YLiCs2I6 (space group Fm-3m, cubic), +1% uniaxial strain parallel to [110] | MS-PBEl | calculated electronic band gap 3.53 eV
ZrBi2CaO6 (space group P-6m2, hexagonal) | HSE06 | cell volume per atom 15.7 Å^3/atom